{"compound": "MnSnN2", "space_group": "C2/m, monoclinic", "system": "under biaxial strain of +2.4% in the (010) plane", "method": "PBE", "calculated band gap [eV]": 0.0}
{"compound": "Y3ScIn2N6", "space_group": "Pmmm", "system": "+2% biaxial strain in the (001) plane", "method": "PBEsol", "calculated band gap [eV]": 0.2}
{"compound": "HfWO5", "space_group": "Pmn21, orthorhombic", "method": "HSE06@PBE", "calculated band gap [eV]": 2.6}
{"compound": "SnGe2Si3N8", "space_group": "C2", "method": "LDA", "calculated band gap [eV]": 2.4}
{"compound": "Tl2BiSbSe4", "space_group": "C2/m, monoclinic", "system": "under biaxial strain of -1% in the (010) plane", "method": "HSEsol", "remark": "doubtful: the step to a band edge, which was taken from another method's bands, may not hold here", "calculated band gap [eV]": 0.0}
{"compound": "Mg2SnGeO6", "space_group": "R3, rhombohedral", "system": "ε_biax = +1% in the (0001) plane, all other strains zero", "method": "PBE", "calculated band gap [eV]": 2.8}
{"compound": "BaSrTi2O6", "space_group": "P4/mmm, tetragonal", "system": "-2.4% axial strain along [110] at fixed cross-section", "method": "PBEsol", "calculated band gap [eV]": 1.8, "experimental value": "Ba0.5Sr0.5TiO3 (alloy, Pm-3m): optical gap = 3.05 eV (film, spin-coated at 5500 rpm on Si, annealed at 850 C, Tauc plot from reflectance)"}
{"compound": "Ge3SO6", "space_group": "Cmcm", "method": "PBE0@PBE", "calculated band gap [eV]": 4.7}
{"compound": "3R-InCuO2", "system": "at 1.5 GPa", "method": "HSE06", "calculated band gap [eV]": 1.7}
{"compound": "Mn3Fe4Co", "space_group": "C2/m, monoclinic", "method": "LDA", "calculated band gap [eV]": 0.0}
{"compound": "Ga3Al2N2As3", "space_group": "R3m, rhombohedral", "system": "-2.25% [0001] uniaxial strain", "method": "PBE", "calculated band gap [eV]": 0.0}
{"compound": "PbBi2ZrO6", "space_group": "R3", "method": "PW91", "calculated band gap [eV]": 2.1}